1. CoFeP (F4̄3m): r²SCAN magnetic moment 1.33 μB/atom
2. Ni₃SrGe₂ (P6₃/mmc): r²SCAN formation energy -0.37 eV/atom